Computed values

r2SCAN predicts that La5AgPb3 (P63/mcm) has an average La Bader charge of 1.25 e, an average Ag Bader charge of -0.87 e and an average Pb Bader charge of -1.79 e.
HSE06 gives FeN2Sr2 (P-1, No. 2) a theoretical lowest direct bandgap of 1.48 eV.
r2SCAN predicts that Pa2Si3Zn (P-6m2, No. 187) has an average imaginary part of the interband relative permittivity (800–2500 nm) of 40.
r2SCAN predicts that Au3Pd2Pt2 (C2/m, No. 12) has a V/N of 16.1 Å³ per atom.
r2SCAN predicts that Bi3CuO6 (P21, No. 4) has a Néel temperature of 107 K, a mean-field ordering temperature of 261 K, a Curie-Weiss temperature θ_CW of -199 K, a magnon bandwidth of 363 meV, a speed of the fastest magnons of 140 km/s and a minimum spin-wave velocity of 22 km/s.
r2SCAN+U predicts that CsRb2UF8 (I-4m2) has a magnetization of 0.048 T.
r2SCAN predicts that SrAg2SnSe2S2 (C2) has an E_g (r2SCAN, no SOC) of 0.39 eV.
r2SCAN gives Ni2Np (Fd-3m, No. 227) an electron occupation of the 6d subshell per neptunium atom of 2.7, a Np 6d-band center vs. E_F (occupied states) of -2.97 eV, an electron occupation of the 5f subshell per neptunium atom of 4.2, a Np 5f-band center vs. E_F (occupied states) of -0.91 eV, an electron occupation of the 3d subshell per nickel atom of 8.8 and a Ni 3d-band center vs. E_F (occupied states) of -2.01 eV.